- Ca2YAu3 (C2/m): HISS density of states within about 0.4 eV of the Fermi level 0.512 states/eV per atom
- Ti2Nb5Mo (I4/mmm): HSE06 hybrid DFT density of states within about 0.4 eV of the Fermi level 1.117 states/eV per atom
- AlCoO4 (Cmmm, no. 65): r2SCAN meta-GGA density of states within about 0.4 eV of the Fermi level 0.309 states/eV per atom, spin polarisation near the Fermi level -91.86 %, shear modulus (Hill average) 117.3 GPa, Young's modulus (Hill average) 301.0 GPa, largest spin moment on one atom 0.897 μB, Poisson's ratio (Hill average) 0.283
- Al2PAs (P-6m2, no. 187), Si dopant on an As site, 1 in 9: HSE06 hybrid DFT density of states within about 0.4 eV of the Fermi level 0.172 states/eV per atom
- Mn4C (Pm-3m, no. 221), neutral Mn vacancy (14-fold site), 40-atom cell: HSE06 hybrid DFT density of states within about 0.4 eV of the Fermi level 0.481 states/eV per atom, spin polarisation near the Fermi level -51.03 %, net spin moment of the cell 115.4 μB, largest spin moment on one atom 4.286 μB
- AlAu5Pd6 (Immm, no. 71), neutral Au vacancy (site 2 of 3), 24-atom cell: HSE12s density of states within about 0.4 eV of the Fermi level 0.234 states/eV per atom
- TiWNiCu (P4mm), Fe substituting for Cu, 1 in 8: r²SCAN+rVV10 density of states within about 0.4 eV of the Fermi level 0.764 states/eV per atom, spin polarisation near the Fermi level 9.83 %, largest spin moment on one atom 1.923 μB
- TiHf5N6 (P-6m2, no. 187): BEEF-vdW density of states within about 0.4 eV of the Fermi level 0.261 states/eV per atom